Simulation summary

r2SCAN+rVV10 run on one CH4 molecule on an unsupported monolayer of h-BN perforated by an 16-atom pore with the four-ring pyrene geometry and 10 singly H-capped rim atoms, faces of the relaxed defect differ, and one is labelled the upper face (remark: r2SCAN+rVV10 missed its lab check on the few such cases measured) finished: adsorption energy (in its physisorption well on the way in from above, negative if bound) = -0.181 eV